Computed values

| Compound | Symmetry | Theory | ΔH_f [eV atom⁻¹] |
|---|---|---|---|
| BaSr2CaSe2S2 | P2/m | r2SCAN+D3(BJ)-ATM | -2.4 |